Calculated properties

Q: What does PET-OMat-S (machine-learned potential) give for Fe<sub>4</sub>Ga<sub>3</sub> [I4/mmm]?
A: The G<sub>H</sub> is 48.68 GPa, the Hill Young's modulus E<sub>H</sub> is 127.8 GPa, the elastic stiffness c11 is 138.2 GPa, the elastic stiffness c12 is 98.87 GPa, the elastic stiffness c13 is 95.24 GPa and the elastic stiffness c33 is 173.8 GPa.

Q: What does PET-OMAD-S (machine-learned potential) give for CdZn<sub>3</sub>S<sub>3</sub>Te [Cm]?
A: The G<sub>H</sub> is 25.89 GPa, the Hill Young's modulus E<sub>H</sub> is 67.93 GPa, the Poisson's ratio (Hill) is 0.312, the longitudinal sound velocity v<sub>l</sub> (polycrystalline) is 4.399 km s⁻¹, the transverse elastic wave velocity in the polycrystal is 2.300 km s⁻¹ and the Debye temperature from elastic wave velocities is 271.1 K.

Task: estimate the SevenNet-0 (machine-learned potential) result for Y4PdZn [P4/mmm].
Answer: G<sub>H</sub> 14.10 GPa, Hill Young's modulus E<sub>H</sub> 38.97 GPa, elastic stiffness c11 80.63 GPa, elastic stiffness c12 52.83 GPa, elastic stiffness c13 43.01 GPa and elastic stiffness c33 64.33 GPa

Q: What does GGA-PBEsol give for LiKMoO<sub>4</sub> [I-4]?
A: The G<sub>H</sub> is 5.00 GPa, the Hill Young's modulus E<sub>H</sub> is 14.08 GPa, the elastic stiffness c11 is 35.18 GPa, the elastic stiffness c12 is 21.06 GPa and the elastic stiffness c13 is 21.40 GPa.

Task: estimate the MACE-MPA-0 (machine-learned potential) result for Cs3TeO4Cl [P-43m].
Answer: G<sub>H</sub> 6.45 GPa, Hill Young's modulus E<sub>H</sub> 16.50 GPa, elastic stiffness c11 25.74 GPa, elastic stiffness c12 5.78 GPa, elastic stiffness c44 4.78 GPa and Poisson's ratio (Hill) 0.279

Q: What does PET-OMAD-S (machine-learned potential) give for La<sub>3</sub>YSe<sub>4</sub> [Pm-3m]?
A: The G<sub>H</sub> is 18.78 GPa, the Hill Young's modulus E<sub>H</sub> is 51.33 GPa, the highest Γ-point phonon frequency of the simulation cell is 187.9 1/cm, the E<sub>mix</sub> (ref. LaSe and YSe, both Fm-3m) is 20.53 meV per atom, the Poisson's ratio (Hill) is 0.366 and the longitudinal sound velocity v<sub>l</sub> (polycrystalline) is 3.705 km s⁻¹.

Q: What does SevenNet-0 (machine-learned potential) give for dinickel boride (Ni<sub>2</sub>B) [C2/m]?
A: The G<sub>H</sub> is 67.15 GPa, the Hill Young's modulus E<sub>H</sub> is 183.0 GPa, the Poisson's ratio (Hill) is 0.363, the longitudinal sound velocity v<sub>l</sub> (polycrystalline) is 6.237 km s⁻¹, the transverse elastic wave velocity in the polycrystal is 2.896 km s⁻¹ and the Debye temperature from elastic wave velocities is 469.2 K.

Task: estimate the PET-OMat-S (machine-learned potential) result for HfMoTi<sub>2</sub>Si<sub>4</sub> [Pm].
Answer: G<sub>H</sub> 89.27 GPa, Hill Young's modulus E<sub>H</sub> 225.8 GPa, Poisson's ratio (Hill) 0.265, longitudinal sound velocity v<sub>l</sub> (polycrystalline) 6.510 km s⁻¹, transverse elastic wave velocity in the polycrystal 3.683 km s⁻¹ and Debye temperature from elastic wave velocities 492.1 K